Calculations on a Ga<sub>Si</sub> center in Pd<sub>2</sub>Si (space group Fm-3m) (substituted fraction x = 1/8) with HSE06 yield an electronic density of states near the Fermi level (within about 0.4 eV) of 0.363 states/eV per atom.
With r2SCAN, we obtain for a Cd<sub>Ti</sub> center in AgTi<sub>2</sub> (space group I4/mmm) (x_Cd = 5.56%) an electronic density of states near the Fermi level (within about 0.4 eV) of 0.699 states/eV per atom.
With r2SCAN, we obtain for a B<sub>C</sub> center in ZnNi<sub>3</sub>C (space group Pm-3m) (substituted fraction x = 1/8) an electronic density of states near the Fermi level (within about 0.4 eV) of 0.662 states/eV per atom.
With r²SCAN+D3(BJ), we obtain for a Br<sub>Te</sub> center in ordered PtSe<sub>1.5</sub>Te<sub>0.5</sub> (space group Pm) (substituted fraction x = 1/4) an electronic density of states near the Fermi level (within about 0.4 eV) of 0.327 states/eV per atom.
With LDA, we obtain for a neutral Ni vacancy in IrRhNiAl3 (space group P3m1) (36-atom cell) an electronic density of states near the Fermi level (within about 0.4 eV) of 0.442 states/eV per atom.
Calculations on a neutral Ba<sub>i</sub> center in Cu<sub>3</sub>BaS<sub>3</sub> (space group R-3) (calculated in a cell of 28 atoms) with r2SCAN yield an electronic density of states near the Fermi level (within about 0.4 eV) of 0.428 states/eV per atom.
With OFR2, we obtain for a neutral Sr-on-Bi antisite in Sr2Sc2Bi2S (space group I4/mmm) (35-atom cell) an electronic density of states near the Fermi level (within about 0.4 eV) of 0.980 states/eV per atom.
Calculations on ordered Ba<sub>2.5</sub>Sr<sub>0.5</sub>LaIn<sub>4</sub> (space group I4/mmm) with r2SCAN yield an electronic density of states near the Fermi level (within about 0.4 eV) of 0.631 states/eV per atom.
With PBEsol, we obtain for a neutral Sn vacancy (site 2 of 3) in La2Ag3CuSn4 (space group P-4m2) (30-atom cell) an electronic density of states near the Fermi level (within about 0.4 eV) of 0.450 states/eV per atom.
With HSE06, we obtain for Al<sub>7</sub>Cu (space group Fm-3m) (remark: doubtful: the k-mesh, or the interpolation on it, may be too coarse) an electronic density of states near the Fermi level (within about 0.4 eV) of 0.296 states/eV per atom.
With PBEsol, we obtain for Ni<sub>6</sub>Fe<sub>5</sub>Mn (space group C2/m) an electronic density of states near the Fermi level (within about 0.4 eV) of 1.011 states/eV per atom, a spin polarization near the Fermi level of 0.45 %, a G<sub>VRH</sub> of 102.5 GPa, an isotropic Young's modulus in the Voigt–Reuss–Hill (VRH) scheme of 261.1 GPa, a maximum local spin moment of 2.535 μB and a Poisson's ratio (Voigt–Reuss–Hill average) of 0.274.
With PBEsol, we obtain for Fe4Ga2SnGe (space group I4/mmm) an electronic density of states near the Fermi level (within about 0.4 eV) of 0.971 states/eV per atom, a spin polarization near the Fermi level of -20.65 %, a maximum local spin moment of 0.400 μB and a ΔH<sub>mix</sub> relative to Fe<sub>4</sub>Ga<sub>3</sub>Ge (P4/mmm) and Fe<sub>4</sub>Sn<sub>3</sub>Ge (P4/mmm) of 7.993 meV per atom.
With LDA, we obtain for a Li<sub>Ga</sub> center in GaMg<sub>2</sub>Ca<sub>3</sub> (space group C2/m) (substituted fraction x = 1/6) an electronic density of states near the Fermi level (within about 0.4 eV) of 0.724 states/eV per atom.
Calculations on Ta<sub>3</sub>Te<sub>2</sub>Se<sub>4</sub> (space group Cm) with HSE06+D3(BJ) yield an electronic density of states near the Fermi level (within about 0.4 eV) of 0.250 states/eV per atom and a ΔH<sub>mix</sub> relative to TaTe<sub>2</sub> (C2/m) and TaSe<sub>2</sub> (C2/m) of 11.30 meV per atom.
Calculations on Ca<sub>2</sub>SrBa<sub>4</sub> (space group R-3m) with r2SCAN yield an electronic density of states near the Fermi level (within about 0.4 eV) of 1.338 states/eV per atom.
Calculations on a neutral Sn<sub>i</sub> center in ordered SnS<sub>1.5</sub>Te<sub>0.5</sub> (space group P3m1) (calculated in a cell of 24 atoms) with HSE12s yield an electronic density of states near the Fermi level (within about 0.4 eV) of 0.248 states/eV per atom.